Computed values

crystal & symmetry & system & method & cubic forces at classical thermal displacements percent of harmonic & four phonon percent of heat carrying phonons scattering & tunnelling percent of conductivity \\
\hline
BaSn2S5 & Pccn & at 300 K & r2SCAN+rVV10 & 18 & 7 & 11 \\
RhSSn & No. 14 & at 600 K & r2SCAN meta-GGA & 22 & 5 & 2 \\